Simulation summary

[r2SCAN] Ni6PtMo [Fmmm]: electronic DOS in a window of about ±0.4 eV centered on the Fermi energy = 1.149 states/eV per atom